Within r2SCAN, AlP (F-43m) with O on 6.25% of the P sites (1.5×10²¹ cm⁻³) (periodic array of neutral dopants, at the undoped r2SCAN lattice, site symmetry 3m, no spin-orbit coupling) (remark: not checked against measurements) is found to have a doping-induced valence band edge shift (aligned at the host cores) of -0.044 eV, a fraction of spectral weight preserved at the valence band edge of 83 %, a proportion of the VBM wavefunction residing on O of 1.0 %, a valence band edge spin splitting (minority minus majority) of 0.020 eV, a dopant-induced CB edge shift (host-core reference) of 0.050 eV and a CBM spectral weight of 82 %.
SiGe (F-43m) with Cd on 6.25% of the Ge sites (1.5×10²¹ cm⁻³) (ordered alloy, periodic array of neutral dopants, at the undoped r2SCAN lattice, no spin-orbit coupling) was studied in HSE06 on r2SCAN geometries (remark: not checked against measurements), where its doping-induced valence band edge shift (aligned at the host cores) equals 0.547 eV, its fraction of spectral weight preserved at the valence band edge equals 73 %, its proportion of the VBM wavefunction residing on Cd equals 11 %, its dopant-induced CB edge shift (host-core reference) equals 0.151 eV, its CBM spectral weight equals 95 % and its Cd character at the bottom of the conduction band equals 2.7 %.
Within TASK on r2SCAN geometries, nitrogen-doped InSb (F-43m) with a dopant concentration of 4.5×10²⁰ atoms/cm³ (3.12% of the antimony replaced) (ordered neutral dopants, r2SCAN+rVV10 lattice parameters of the pristine host, spin-orbit coupling neglected) (remark: not checked against measurements; the doped cell's gap is inverted; the doped cell is a semimetal) is found to have a doping-induced valence band edge shift (aligned at the host cores) of -0.042 eV, a fraction of spectral weight preserved at the valence band edge of 93 %, a proportion of the VBM wavefunction residing on N of 1.0 %, a dopant-induced CB edge shift (host-core reference) of -0.582 eV, a CBM spectral weight of 64 % and a N character at the bottom of the conduction band of 4.0 %.
Zn<sub>2</sub>SnO<sub>4</sub> (P<sub>4122</sub>) with substitutional Sb_Zn on 3.12% of Zn sites, 7.7×10²⁰ /cm³ (ordered array of neutral impurities, 4 nearest-neighbor O, pure host's r2SCAN lattice, local symmetry 2, spin-orbit coupling neglected) was studied in r2SCAN (remark: not checked against measurements), where its doping-induced valence band edge shift (aligned at the host cores) equals -0.029 eV, its fraction of spectral weight preserved at the valence band edge equals 97 %, its proportion of the VBM wavefunction residing on Sb equals 0.0 %, its dopant-induced CB edge shift (host-core reference) equals 0.303 eV, its CBM spectral weight equals 72 % and its Sb character at the bottom of the conduction band equals 7.3 %.
Within r2SCAN, heavily selenium-doped SnO<sub>2</sub> (P42/mnm) with 1.04% oxygen-site substitution (5.7×10²⁰ cm⁻³) (neutral dopants repeated periodically, r2SCAN lattice constants of the undoped host, site symmetry m (C<sub>s</sub>), SOC neglected) (remark: not checked against measurements; another form is close in energy, and other methods may prefer it) is found to have a doping-induced valence band edge shift (aligned at the host cores) of -0.038 eV, a fraction of spectral weight preserved at the valence band edge of 91 %, a proportion of the VBM wavefunction residing on Se of 0.8 %, a dopant-induced CB edge shift (host-core reference) of 0.061 eV, a CBM spectral weight of 98 % and a Se character at the bottom of the conduction band of 1.2 %.
Within LAK on r2SCAN geometries, P-4m2 InAlP<sub>2</sub> doped with 1.4×10²¹ cm⁻³ Cd (12.5% of the In sites) (ordered alloy, periodically repeated neutral dopants, lattice constants fixed at the undoped r2SCAN values, no SOC) (remark: not checked against measurements) is found to have a doping-induced valence band edge shift (aligned at the host cores) of 0.166 eV, a fraction of spectral weight preserved at the valence band edge of 90 %, a proportion of the VBM wavefunction residing on Cd of 5.9 %, a dopant-induced CB edge shift (host-core reference) of 0.114 eV, a CBM spectral weight of 99 % and a Cd character at the bottom of the conduction band of 3.0 %.
Within TASK on r2SCAN geometries, lead-doped InP (F-43m) with a dopant concentration of 3.1×10²⁰ atoms/cm³ (1.56% of the indium replaced) (ordered neutral dopants, r2SCAN+rVV10 lattice parameters of the pristine host, spin-orbit coupling neglected) (remark: not checked against measurements) is found to have a doping-induced valence band edge shift (aligned at the host cores) of -0.002 eV, a fraction of spectral weight preserved at the valence band edge of 100 %, a proportion of the VBM wavefunction residing on Pb of 0.3 % and a valence band edge spin splitting (minority minus majority) of 0.015 eV.
SnO<sub>2</sub>:Se (P42/mnm, 4.17% of the Sn sublattice, [Se] = 1.1×10²¹ cm⁻³) (periodic charge-neutral doping, pristine r2SCAN lattice constants, SOC not included) was studied in LAK on r2SCAN geometries (remark: not checked against measurements), where its doping-induced valence band edge shift (aligned at the host cores) equals 0.007 eV, its fraction of spectral weight preserved at the valence band edge equals 100 % and its proportion of the VBM wavefunction residing on Se equals 0.0 %.
Within LAK on r2SCAN geometries, oxygen-doped AlP (F-43m) with a dopant concentration of 3.8×10²⁰ atoms/cm³ (1.56% of the phosphorus replaced) (non-SOC calculation, ordered array of charge-neutral dopants, undoped r2SCAN cell parameters, dopant point group 3m) (remark: not checked against measurements) is found to have a doping-induced valence band edge shift (aligned at the host cores) of -0.008 eV, a fraction of spectral weight preserved at the valence band edge of 95 %, a proportion of the VBM wavefunction residing on O of 0.2 %, a valence band edge spin splitting (minority minus majority) of 0.004 eV, a dopant-induced CB edge shift (host-core reference) of 0.004 eV and a CBM spectral weight of 84 %.
Within LAK on r2SCAN geometries, InGaZnO<sub>4</sub> (space group R3m) doped with 1.4×10²¹ cm⁻³ As on 11.1% of the Zn sites (crystal with Ga and Zn in separate layers, neutral periodic doping, lattice not relaxed after doping (undoped r2SCAN), site symmetry 1, without SOC) (remark: not checked against measurements; another form is close in energy, and other methods may prefer it) is found to have a doping-induced valence band edge shift (aligned at the host cores) of 0.012 eV, a fraction of spectral weight preserved at the valence band edge of 53 %, a proportion of the VBM wavefunction residing on As of 0.3 %, a dopant-induced CB edge shift (host-core reference) of 0.257 eV, a CBM spectral weight of 76 % and an As character at the bottom of the conduction band of 6.0 %.
heavily cadmium-doped GaSb (F-43m, 1.1×10²¹ dopant atoms/cm³ on 6.25% of the gallium sites) (ordered neutral dopants, r2SCAN+rVV10 lattice parameters of the pristine host, spin-orbit coupling neglected) was studied in r2SCAN (remark: not checked against measurements), where its doping-induced valence band edge shift (aligned at the host cores) equals 0.148 eV, its fraction of spectral weight preserved at the valence band edge equals 95 %, its proportion of the VBM wavefunction residing on Cd equals 2.7 %, its dopant-induced CB edge shift (host-core reference) equals 0.126 eV, its CBM spectral weight equals 90 % and its Cd character at the bottom of the conduction band equals 0.8 %.
Within HSE06 on r2SCAN geometries, α-Ga2O3 (R-3c) with W on 6.25% of the Ga sites (2.6×10²¹ cm⁻³) (periodic array of neutral dopants, at the undoped r2SCAN lattice, no spin-orbit coupling) (remark: not checked against measurements) is found to have a doping-induced valence band edge shift (aligned at the host cores) of -0.090 eV, a fraction of spectral weight preserved at the valence band edge of 94 %, a proportion of the VBM wavefunction residing on W of 0.2 %, a valence band edge spin splitting (minority minus majority) of 0.031 eV, a dopant-induced CB edge shift (host-core reference) of 0.171 eV and a CBM spectral weight of 95 %.
Within LAK on r2SCAN geometries, 4H-SiC (P63mc) with Ti on 6.25% of the Si sites (3.0×10²¹ cm⁻³) (periodic array of neutral dopants, site beside 4 C (quasi-cubic), at the undoped r2SCAN lattice, site symmetry 3m, no spin-orbit coupling) (remark: not checked against measurements; another form is close in energy, and other methods may prefer it) is found to have a doping-induced valence band edge shift (aligned at the host cores) of -0.139 eV, a fraction of spectral weight preserved at the valence band edge of 87 %, a proportion of the VBM wavefunction residing on Ti of 1.0 %, a dopant-induced CB edge shift (host-core reference) of -0.028 eV, a CBM spectral weight of 76 % and a Ti character at the bottom of the conduction band of 26 %.
Zn2SnO4 (P4122) with Al on 6.25% of the Zn sites (1.5×10²¹ cm⁻³) (periodic array of neutral dopants, site beside 6 O, at the undoped r2SCAN lattice, site symmetry 2, no spin-orbit coupling) was studied in TASK on r2SCAN geometries (remark: not checked against measurements), where its doping-induced valence band edge shift (aligned at the host cores) equals -0.092 eV, its fraction of spectral weight preserved at the valence band edge equals 88 %, its proportion of the VBM wavefunction residing on Al equals 0.0 %, its dopant-induced CB edge shift (host-core reference) equals -0.125 eV, its CBM spectral weight equals 99 % and its Al character at the bottom of the conduction band equals 0.8 %.
Si3Ge (P-4m2) with Se on 6.25% of the Ge sites (7.5×10²⁰ cm⁻³) (ordered alloy, periodic array of neutral dopants, at the undoped r2SCAN lattice, no spin-orbit coupling) was studied in LAK on r2SCAN geometries (remark: not checked against measurements; its carriers are neither clearly free nor bound), where its doping-induced valence band edge shift (aligned at the host cores) equals -0.097 eV, its fraction of spectral weight preserved at the valence band edge equals 97 % and its proportion of the VBM wavefunction residing on Se equals 1.8 %.
R3m γ-InSe with 2% Ge_In (Ge concentration 3.4×10²⁰ cm⁻³) (bulk layered material, dopants in the neutral charge state, periodically repeated, on the site beside 3 Se and 1 In above the midplane of its layer (along z), pristine-host r2SCAN+rVV10 cell, 3m point symmetry, without SOC) was studied in TASK on r2SCAN+rVV10 geometries (remark: not checked against measurements; another form is close in energy, and other methods may prefer it), where its doping-induced valence band edge shift (aligned at the host cores) equals -0.009 eV, its fraction of spectral weight preserved at the valence band edge equals 100 %, its proportion of the VBM wavefunction residing on Ge equals 0.3 % and its valence band edge spin splitting (minority minus majority) equals 0.010 eV.